DFT results

Compound	Space group	Case	Functional	Remark	Formation enthalpy [eV/atom]
LaVSe4	I41/a	-	DFT-HSE06	-	-1.17
MgMnRh2	R-3m	-	MS-B86bl	doubtful: it includes the strain energy of another functional's geometry	-0.40
Ga2AlPSe3	Cm	-	TM	-	-0.59
Cs2OsCl2Br4	I4/mmm	-	BLYP	doubtful: it includes the strain energy of another functional's geometry	-1.27
Zr4InSiC2	P-6m2	-	DFT-r2SCAN	-	-0.87
MgSn2ZnO4	Imm2	-	rev-vdW-DF2	-	-1.62
AuSn2Sb3	Cm	Cm ordering	OFR2	doubtful: it includes the strain energy of another functional's geometry	0.03
V6Ga2C	I4/mmm	-	optPBE-vdW	-	-0.28
Ge2Si	I4/mmm	I4/mmm before relaxation	RPA@r2SCAN	-	0.60
ScNbInC	P-3m1	-	DFT-r2SCAN	-	-0.63
BaMoSbO6	P312	-	DFT-r2SCAN	-	-2.26
BaLi2Ga	R-3m	-	vdW-DF-C09	-	-0.22